{"compound": "an O vacancy with added H near the interface of amorphous SiO2 on amorphous InGaZnO4", "system": "0.8 Å into the amorphous InGaZnO4 from interface 1", "method": "TASK", "remark": "one site in one model; the passivant doesn't stay bonded at the defect; includes a wider rearrangement of the stack; the same calculation in HSE06 missed its lab check", "transition level above valence band of amorphous InGaZnO4 (+3/+1) [eV]": 1.59}